Simulation summary

compound  space group  system  method  result
AlAs  -  (110) thin film, about 12 Å thick  rSCAN  electron affinity (EA) 4.30 eV
monoclinic Pb₃Cd₂Se₅  C2/m, no. 12  (010) slab, 9.0 Å film  DFT-PBEsol  ionization energy 4.63 eV